Computed values

O-site N dopant in a-InGaZnO$_{4}$ (3 K/ps quench), fourfold-coordinated O site, originally 1.85 Å from Ga, 1.97 and 2.14 Å from two Zn, 2.21 Å from In by DFT (r2SCAN) (remark: a learned potential made the glass; not checked against measurements, and a related check on crystals missed; a single hole may be bound too weakly; one site in one model; includes a lasting rearrangement of the glass) => effective correlation energy U_eff 0.53 eV